First-principles data

Ag<sub>2</sub>CuSiS<sub>4</sub> in I-4, tetragonal by r2SCAN+SOC → density of states within about 0.4 eV of the Fermi energy 0.571 states/eV per atom
Ta<sub>7</sub>Mo in R-3m, rhombohedral by EAM (force field) → average volume per atom 17.7 A^3/atom